Pb₃HgSe₃Te [#160]
functional: HSE06
remark: without LO-TO splitting
highest optical phonon frequency at Γ: 143 cm^-1

ordered LiCl₀.₅Br₀.₅ [#115], at a pressure of 0.5 GPa
functional: r2SCAN
remark: without LO-TO splitting
highest optical phonon frequency at Γ: 391 cm^-1

Pt3InC [Pm-3m]
functional: HSE06
remark: without LO-TO splitting
highest optical phonon frequency at Γ: 364 cm^-1

SrCaAgAs [#216]
functional: PET-OMAD-S (machine-learned potential)
remark: without LO-TO splitting
highest optical phonon frequency at Γ: 159 cm^-1

B₄P₃N [#44], (010)-plane biaxial strain: +2%
functional: r2SCAN+rVV10
remark: without LO-TO splitting
highest optical phonon frequency at Γ: 1073 cm^-1

Pt₂CuLi [#225]
functional: PBEsol
remark: without LO-TO splitting
highest optical phonon frequency at Γ: 445 cm^-1

Hg5Se2Te3 [R3m]
functional: Stillinger-Weber (force field)
remark: without LO-TO splitting
highest optical phonon frequency at Γ: 206 cm^-1

CdZn₃Hg₂S₅Se [#8], (001) in-plane biaxial strain of +3.6%, no out-of-plane cell relaxation
functional: r2SCAN
remark: without LO-TO splitting
highest optical phonon frequency at Γ: 292 cm^-1

Zn2SnTe2Se2 [P2], at 2 GPa
functional: N12
remark: without LO-TO splitting
highest optical phonon frequency at Γ: 220 cm^-1

PtNiCu2 [I-4m2]
functional: EAM (force field)
remark: without LO-TO splitting
highest optical phonon frequency at Γ: 278 cm^-1

fluorite-type nickel disilicide, (110)-plane biaxial strain: -2.25%
functional: vdW-DF3-opt2
remark: without LO-TO splitting
highest optical phonon frequency at Γ: 358 cm^-1

Ta₂Nb₇ [#12]
functional: PBEsol
remark: without LO-TO splitting
highest optical phonon frequency at Γ: 203 cm^-1